r2SCAN+rVV10 gives Cd2Re5MnGe4 in Cmmm (remark: not the ground state) a near-Fermi-level density of states (DOS, window half-width ≈ 0.4 eV) of 0.537 states/eV per atom, a spin polarization near the Fermi level of -12.82 % and a maximum atom-resolved spin moment of 3.650 μ_B.
vdW-DF3-opt2 predicts that a Mo4VTa5(110) slab in P4/mmm (film thickness 9.0 Å) has a calculated bandgap energy of 0.0 eV.
r2SCAN+rVV10 predicts that a FeCr4Nb5(101) slab in P4/mmm (film thickness 9.0 Å) has a magnetization M of 0.7 μB per atom.
PBEsol predicts that an O3-CoNaO2(11-20) slab in R-3m (film thickness 4.3 Å) has a maximum atom-resolved spin moment of 1.730 μ_B.
r2SCAN+D3(BJ)-ATM predicts that Sr substituting for Ca (site 1 of 2) in Ca2RuAgO6 in R3 (1 in 14) has a substitutional energy of 0.2 eV.
LDA gives a Ni2PtTi2(100) slab in P4/mbm (film thickness 10.1 Å) a calculated bandgap energy of 0.0 eV.
PBEsol predicts that the neutral point defect V(Sn) in Sn4S5 in I4/m (36-site supercell) has a near-Fermi-level density of states (DOS, window half-width ≈ 0.4 eV) of 0.375 states/eV per atom.
TM gives the neutral point defect C(i) in RuLa in P63/mmc (32-site supercell, all Δμ = 0 relative to the elemental phases) (remark: doubtful: it includes the strain energy of another functional's geometry) an energy of formation of 0.8 eV.
r²SCAN predicts that Au4BaAs2 in C2/m has a minimum nearest-neighbour distance of 2.454 Å.
PBEsol gives a FeBaP(100) slab in P4/nmm (film thickness 11.4 Å) a calculated bandgap energy of 0.0 eV.
r2SCAN+D4 predicts that the neutral point defect P(Ga) in AlGaP2 in P21/m (32-site supercell, all Δμ = 0 relative to the elemental phases) (remark: doubtful: it includes the strain energy of another functional's geometry) has an energy of formation of 2.1 eV.
SevenNet-l3i5 (machine-learned potential) gives the (110) surface of Cs2CrF6 in Fm-3m (12.6 Å film) a surface energy of 0.2 J m⁻².
r²SCAN gives a neutral Te vacancy (next to 2 Pb and 4 Sn) in Pb4Sn3Te7 in P-1 (28-atom cell, from the pure elements) (remark: doubtful: it includes the strain energy of another functional's geometry) an energy of formation of 2.2 eV.
HSE06 gives a PtRh2(101) slab in I4/mmm (film thickness 10.5 Å) a vacuum work function of 4.9 eV.
PBEsol predicts that a GaAgPtMg(110) slab in F-43m (film thickness 11.1 Å) has a surface energy of 1.0 J m⁻².
PBEsol predicts that an AlCu2TeSe2(110) slab in Cmc21 (film thickness 11.9 Å) has a surface energy of 0.4 J m⁻².
PET-OMat-S (machine-learned potential) gives an In8ZnAg3(111) slab in Pm-3m (film thickness 11.3 Å) a surface energy of 0.4 J m⁻².
B3PW91 gives the neutral point defect He(i) in Pb2CaTe3 in P-3m1 (24-site supercell) a calculated largest energy gap near the Fermi level of 1.964 eV and a calculated electronic gap between occupied and empty levels of 1.964 eV.
PET-OMat-S (machine-learned potential) predicts that HfZrPt12Ag2 in I4/mmm has a G_Hill of 72.14 GPa, an aggregate Young's modulus Y (VRH) of 193.6 GPa, a highest Γ-point phonon frequency of the simulation cell of 185.6 cm⁻¹, a ΔE_mix vs. Cmmm HfPt6Ag and Cmmm ZrPt6Ag of 0.175 meV per atom, a VRH Poisson's ratio of 0.342 and a longitudinal wave speed c_L in a polycrystal of 4.075 km s⁻¹.
PBEsol gives CuAg2FrS2 in C2/m a hole conductivity effective mass (directional harmonic mean) of 0.604 m₀.
r²SCAN predicts that the neutral point defect V(Si) (site 1 of 5) in SnSi5CGe5 in Pmm2 (48-site supercell) has a mean outward relaxation of the nearest neighbours around the defect of -0.231 Å and a largest displacement magnitude among host-lattice atoms of 0.370 Å.
r2SCAN+D3(BJ) predicts that a BaO3(010) slab in Aea2 (film thickness 3.6 Å) has an ionization energy of 4.7 eV.
r²SCAN gives Nb substituting for Sc (site 1 of 3) in Sc3Zr in C2/m (1 in 24) a lattice parameter a of 6.493 Å, a cell length b of 6.495 Å, a c-axis length of 9.623 Å, a ⟨d⟩ from the doped site to its 12 NNs of 3.153 Å and a relative variation of the volume per atom of -1.176 %.
r²SCAN predicts that a Rh3Ru(100) slab in I4/mmm (film thickness 5.7 Å) has a ⟨d_NN⟩ of 2.621 Å, a z_max − z_min of the slab's atomic positions of 3.657 Å and a minimum nearest-neighbour distance of 2.614 Å.
r²SCAN gives CdRbSbBr3Cl3 in P1 a conduction-band effective mass of 1.13 m₀.
HSE06 predicts that Sn3Au3CuIn2 in P3m1 has a near-Fermi-level density of states (DOS, window half-width ≈ 0.4 eV) of 0.298 states/eV per atom.
optB88-vdW predicts that a sheet of Pt2S3Se in P2/m (1 layer) has a calculated bandgap energy of 1.6 eV.
HSE06 gives La2ZrTiO7 in Imma a calculated largest energy gap near the Fermi level of 4.713 eV and a calculated electronic gap between occupied and empty levels of 4.713 eV.
HSE12s predicts that an Ir2Fe(100) slab in C2/m (film thickness 9.3 Å) (remark: not the ground state) has a calculated bandgap energy of 0.0 eV.
r2SCAN+D3(BJ) gives GeS2O8 in C2/m a lattice parameter a of 9.148 Å and a c-axis length of 4.443 Å.
HSE06 predicts that the point defect Sn(Te) in AlCuTe2 in I-42d (site fraction 1/16) (remark: doubtful: it includes the strain energy of another functional's geometry) has a substitutional energy of 2.7 eV.
PBEsol gives the point defect Bi(Sn) (site 2 of 2) in Sn3CdSe4 in P4/mmm (site fraction 1/12) a near-Fermi-level density of states (DOS, window half-width ≈ 0.4 eV) of 0.186 states/eV per atom.